First-principles data

Task: estimate the r2SCAN with HSE06 band edges result for Be on Zn's site in ZnBe2S3 (space group Fdd2) (in the growth that favours it most).
Answer: formation energy at the VBM for charge state +2 0.82 eV, formation energy at the VBM for charge state 0 0.02 eV and formation energy at the VBM for charge state -2 8.76 eV

Q: What does r2SCAN give for Sb in dilute solid solution in Ir3Si4 (space group Pnma) (remark: it replaces Si; with a chemical potential of -0.45 eV for the replaced atom)?
A: The solution energy referenced to the solute's elemental chemical potential is 1.18 eV.

Task: estimate the r2SCAN result for a CuO4Se(120) slab (space group P21/m) (O termination above O, from the bulk band edges).
Answer: ionization potential (IP) 7.71 eV

Task: estimate the HSE06 result for Ge vacancy in Y4GeO8 (space group Pnma).
Answer: E(2+/0) - E_VBM 0.73 eV, E_CBM - E(2+/0) 4.27 eV, E(0/2-) - E_VBM 1.74 eV, E_CBM - E(0/2-) 3.27 eV, E(2-/4-) - E_VBM 2.51 eV and E_CBM - E(2-/4-) 2.50 eV

Q: What does r2SCAN+rVV10 give for V_Se^× in Se3Ta (space group P21/m) (site 2e at 0.74 0.25 0.61, Se-rich)?
A: The formation energy E_f is 1.09 eV.

Task: estimate the HSE06 result for Zn on Ga's site in AgZnGaS3 (space group Cm).
Answer: acceptor ionization energy (0/-) 0.25 eV and E_CBM - E(0/-) 1.68 eV

Q: What does r2SCAN+rVV10 with HSE06 band edges give for V_In in AgGeInTe4 (space group I-4) (in the growth that favours it most) (remark: further charges may be stable)?
A: The formation energy at the VBM for charge state 0 is 1.68 eV, the formation energy at the VBM for charge state -1 is 1.71 eV, the formation energy at the VBM for charge state -2 is 2.65 eV and the formation energy at the VBM for charge state -3 is 3.71 eV.

Q: What does HSE06 give for P_Si in stannite Cu2SiTe4Zn (space group I-42m)?
A: The 300 K emission peak width (FWHM) for capture of a CBM electron by the +1 charge state is 0.22 eV.

Q: What does r2SCAN give for the Hf_Si-Mg_Si associate in β-N4Si3?
A: The binding energy ((Hf_Si-Mg_Si)^× from Hf_Si^× + Mg_Si^×, energy released on pairing) is -0.15 eV, the binding energy ((Hf_Si-Mg_Si)′ from Hf_Si^× + Mg_Si′, energy released on pairing) is 0.18 eV and the binding energy ((Hf_Si-Mg_Si)′′ from Hf_Si^× + Mg_Si′′, energy released on pairing) is 0.05 eV.

Task: estimate the r2SCAN+rVV10 result for a C4H5LiO2(100) slab (space group C2/c) (H termination above HC).
Answer: outward relaxation of surface H atoms relative to the slab center 0.01 Å

Q: What does HSE06 give for the N_O-N_O associate in romarchite (OSn)?
A: The binding energy ((N_O-N_O)′′ from N_O′ + N_O′, energy released on pairing) is -0.30 eV.

Q: What does r2SCAN give for the random-alloy phase of Sc0.75Ga0.25TaO4 (space group P2/c)?
A: The E_f is -3.28 eV per atom.